Computed values

At the optB86b-vdW level, Ga6AlInAs7Sb (Cm) (-1% uniaxial strain along [001]) shows a calculated VBM–CBM gap of 0.23 eV.